First-principles data

interstitial H in amorphous InGaZnO4, 168-atom sample no. 3, Fermi level at the conduction band minimum, against ½H2 / HSE06 (remark: a learned potential made the glass; not checked against measurements) / formation energy of the energetically most favourable site, charge +1: -1.37 eV / formation energy E_f at the most favorable site for charge -1, with the -1 state restricted to the hydride: 0.48 eV
vacant O site in amorphous In–Ga–Zn oxide (In:Ga:Zn = 1:1:2), 162-atom sample no. 6, Fermi level at the conduction band minimum, against ½O2 / DD-PBE0 (remark: a learned potential made the glass; not checked against measurements) / formation energy of the energetically most favourable site, charge +2: 3.62 eV / formation energy of the energetically most favourable site, charge 0: 2.71 eV
H_i in a-In-Ga-O (In:Ga = 2:1), 180-atom sample no. 5, Fermi level at the conduction band minimum, against ½H2 / DD-PBE0 (remark: a learned potential made the glass; not checked against measurements) / formation energy of the energetically most favourable site, charge +1: -0.88 eV / formation energy E_f at the most favorable site for charge -1, with the -1 state restricted to the hydride: 0.51 eV
vacant O site in amorphous In–Ga–Zn oxide (In:Ga:Zn = 4:2:3), 168-atom sample no. 3, Fermi level at the conduction band minimum, against ½O2 / DD-PBE0 (remark: a learned potential made the glass; not checked against measurements) / formation energy of the energetically most favourable site, charge 0: 2.37 eV